Computed values

Compound & Space group & System & Method & Ga p-orbital character of the CBM in the freestanding monolayer [%] & Proportion of selenium s states at the bottom of the conduction band of a free-standing single layer [%] & Se p-orbital character of the CBM in the freestanding monolayer [%] \\
\hline
gallium selenide Ga2Se3 & P-3m1, trigonal & orbitals: Ga Se & r2SCAN+rVV10 & 22 & 2 & 37 \\